Calculated properties

[HSE06] BiAsSe (Pnma), Sn_{As}, 1 of 8 replaced (remark: doubtful: it includes the strain energy of another functional's geometry): substitutional energy = 0.51 eV
[MS-PBEl] CrIr5 (P4/mmm), Ru_{Ir} (site 2 of 3), 1 of 45 replaced (remark: doubtful: it includes the strain energy of another functional's geometry): substitutional energy = -0.16 eV
[r2SCAN+rVV10+SOC] CaZnIn5 (P4/mmm), Ga_{In} (12-fold site), 1 of 20 replaced (remark: doubtful: it includes the strain energy of another functional's geometry): substitutional energy = 0.27 eV
[HSE06] orthorhombic CaZrO3 (Pnma), K substituting for Zr, 1 in 8: substitutional energy = 14.06 eV
[r²SCAN] brownmillerite Ca2Al2O5, S_{O} (site 3 of 3), 1 of 20 replaced: substitutional energy = 3.64 eV
[r²SCAN] Ti2Co3Al3 (P4mm), Si_{Al} (12-fold site), 1 of 12 replaced: substitutional energy = -0.18 eV
[PBEsol] Cu4MnTe4 (I-42m), Fe_{Mn}, 1 of 4 replaced: substitutional energy = 0.32 eV
[HSE06] MgScCrS4 (Imma), Ti substituting for Sc, 1 in 4: substitutional energy = 1.33 eV
[PBEsol] Zr4TiNbN6 (P3m1), O_{N} (site 2 of 6), 1 of 24 replaced (remark: doubtful: the cell isn't fully relaxed): substitutional energy = -1.40 eV
[MACE-MPA-0 (machine-learned potential)] In6GaP3As4 (R3m), Si_{As} (site 4 of 4), 1 of 16 replaced: substitutional energy = 1.27 eV
[r2SCAN+rVV10] stannite Cu2HgSnSe4, vanadium on the Sn site, 1 of 5 replaced: substitutional energy = -0.57 eV
[PBEsol] Ti3Ru (Fm-3m), W_{Ti} (next to 4 Ru and 4 Ti), 1 of 24 replaced (remark: doubtful: the cells may be in different spin or electronic states, so their differences needn't come from the stated change): substitutional energy = 0.14 eV
[PET-OMat-S+D3(BJ) (machine-learned potential)] InGa5PAs5 (Pm), Zn_{Ga} (site 4 of 5), 1 of 10 replaced: substitutional energy = 0.51 eV
[LAK] Ge2As2Te5 (P-3m1), Ir_{Ge}, 1 of 8 replaced (remark: doubtful: it includes the strain energy of another functional's geometry): substitutional energy = -0.18 eV
[HSE06] ScCuGe (P31m), Si substituting for Ge (next to 3 Cu and 6 Sc), 1 in 9: substitutional energy = 0.08 eV
[vdW-DF-C09] Ba3V2O8 (R-3m), Rb substituting for Ba (6-fold site), 1 in 6 (remark: doubtful: it includes the strain energy of another functional's geometry): substitutional energy = 5.23 eV
[MACE-MPA-0+D3(BJ) (machine-learned potential)] InNbO4 (P2/c), Lu substituting for Nb, 1 in 4: substitutional energy = 1.48 eV
[HSE06] Pt2In3 (P-3m1), Zn_{In} (11-fold site), 1 of 18 replaced: substitutional energy = 0.23 eV
[PBEsol] Ba2RuFeO6 (Fm-3m), Ir_{Fe}, 1 of 4 replaced (remark: not the ground state; doubtful): substitutional energy = 1.73 eV
[HSE06] Sr5Pb3F (Fmmm), P substituting for F, 1 in 4 (remark: doubtful: a label or description may not fit the structure that was computed): substitutional energy = 4.99 eV
[PBEsol] 6H-ZnS, Te_{Zn} (site 2 of 3), 1 of 24 replaced: substitutional energy = 3.87 eV
[PBEsol] SrMg2Rh (Cmcm), Ca_{Mg}, 1 of 16 replaced: substitutional energy = 0.27 eV
[PBEsol] Cu3SbSe4 (I-42m), Mg_{Sb}, 1 of 4 replaced: substitutional energy = -1.55 eV
[GAM] FeF3 (I41/amd), Zn substituting for Fe, 1 in 8 (remark: doubtful: it includes the strain energy of another functional's geometry): substitutional energy = 1.97 eV